Simulation summary

compound	symmetry	case	method	remark	E_vac − E_VBM [eV]	experiment
ordered In0.5Al0.5N	P3m1, #156	(11-20) slab, 10.0 Å thin film	PBE0@PBE	-	6.4	-
GaAlO3	R-3, #148	(0001) slab, 13.3 Å thin film	PBEsol	-	6.7	-
β-Ge3N4	P63/m	(0001) surface, 7.8 Å film	HSE06@PBE	-	6.8	-
NaNbO2	P63/mmc, #194	(11-20) slab, 7.4 Å thin film	PBE	-	2.6	-
AuPS4	I-4, #82	(100) slab, 16.4 Å thin film	HSEsol	-	6.4	-
B2 KI	-	(110) slab, 6.1 Å thin film	PBE+SOC	-	4.7	KI (Fm-3m): ionisation energy = 7.3 eV (photoemission threshold)
2H-WSSe	-	two-dimensional crystal, 2L	PBE+D3(BJ)	doubtful	4.3	-
Pb2ZrTiO6	Amm2	(010) surface, 8.0 Å film	LDA	-	5.7	-
BN	F-43m, #216	(110) slab, 7.7 Å thin film	PBEsol	-	6.6	-
Cd3SSeTe	Imm2	(010) surface, 8.9 Å film	PBE	-	5.4	-
WSeTe	-	two-dimensional crystal	rev-vdW-DF2	doubtful	5.5	-
ordered AlP0.5As0.25Sb0.25	R3m, #160	(11-20) slab, 10.0 Å thin film	PBEsol	-	5.0	-